Cmcm BaPd(010) on Fd-3m C(110) / r²SCAN+rVV10 with HSE06 band edges (remark: this method failed a lab check: a barrier's change between two metals on one substrate) / n-type barrier height: 3.77 eV / p-type barrier height: 1.54 eV
I-42d CuAlS2(101) on P42/mnm MgF2(110) / r²SCAN+rVV10 with HSE06 band edges / valence band offset (CuAlS2 relative to MgF2): 5.60 eV / conduction band offset (CuAlS2 relative to MgF2): -0.897 eV
Sn(110) on a HfSiS(001) substrate / r²SCAN+rVV10 / work of interfacial separation: 0.372 J m-2 / shortest interfacial contact distance: 3.13 Å / contact potential difference (CPD): -0.234 eV
CuCl(110)/Cu2GeSe3(010) interface / r²SCAN+rVV10 with HSE06 band edges / valence band offset (CuCl relative to Cu2GeSe3): -0.761 eV / conduction band offset (CuCl relative to Cu2GeSe3): 1.12 eV
In(101) on a Co2FeGa(100) substrate / r²SCAN+rVV10 / work of interfacial separation: 2.79 J m-2 / shortest interfacial contact distance: 2.57 Å / contact potential difference (CPD): -0.190 eV
PbTe(100) on an AlP(110) substrate / r²SCAN+rVV10 / work of interfacial separation: 0.643 J m-2 / shortest interfacial contact distance: 2.50 Å / interfacial dipole energy: -0.845 eV
LiTl(111) deposited on rhombohedral Ga2O3(0001) / r²SCAN+rVV10 with HSE06 band edges (remark: this method failed a lab check: a barrier's change between two metals on one substrate) / n-type barrier height: 1.51 eV / p-type barrier height: 3.13 eV
NbAs2(10-1) on a Ca3VN3(010) substrate / r²SCAN+rVV10 (remark: this method failed a lab check: work of separation) / work of interfacial separation: 0.877 J m-2
RbF(100) on a Rb2Se(110) substrate / r²SCAN+rVV10 / work of interfacial separation: 0.271 J m-2 / shortest interfacial contact distance: 2.89 Å / interfacial dipole energy: -0.794 eV
BaTe2(101)/Cu2HgGeS4(001) interface / r²SCAN+rVV10 with HSE06 band edges / valence band offset (BaTe2 relative to Cu2HgGeS4): 0.567 eV / conduction band offset (BaTe2 relative to Cu2HgGeS4): 0.563 eV
MgBe2N2(0001)/Cu2O(111) interface / r²SCAN+rVV10 with HSE06 band edges / valence band offset (MgBe2N2 relative to Cu2O): -0.894 eV / conduction band offset (MgBe2N2 relative to Cu2O): 2.58 eV
Te2O5(10-1)/SnO2(101) interface, coincidence cell 3 / r²SCAN+rVV10 with HSE06 band edges / valence band offset (Te2O5 relative to SnO2): 0.308 eV / conduction band offset (Te2O5 relative to SnO2): 0.790 eV
I-42d CuInTe2(110) on F-43m InAs(110) / r²SCAN+rVV10 / work of interfacial separation: 1.14 J m-2 / shortest interfacial contact distance: 2.34 Å / interfacial dipole energy: 0.0363 eV
Ga0.5In0.5As–In0.5Al0.5As0.875P0.125 heterointerface, (001) orientation, at the in-plane lattice constant of InP / HSE06+SOC / conduction band offset (In0.5Al0.5As0.875P0.125 relative to Ga0.5In0.5As): 0.545 eV / valence band offset (Ga0.5In0.5As relative to In0.5Al0.5As0.875P0.125): 0.309 eV / calculated E_g(Ga0.5In0.5As): 0.652 eV / calculated E_g(In0.5Al0.5As0.875P0.125): 1.51 eV
GaSiO3 [I41/a] / hybrid DFT (HSE06) / calculated min. direct gap: 4.41 eV / calculated band-gap energy (incl. SOC): 4.39 eV
TiN(100) on a ScPdSb(100) substrate / r²SCAN+rVV10 / shortest interfacial contact distance: 2.11 Å / interfacial dipole energy: -1.07 eV